First-principles data

Compound; Symmetry; Case; Theory; Remark; Highest zone-center phonon [cm⁻¹]
Zr2RuIn; P4/mmm; on the lattice of Zr2FeIn; r2SCAN; "doubtful: it relaxed to a cell whose proportions differ from the given one's by over 8%; without LO-TO splitting"; 212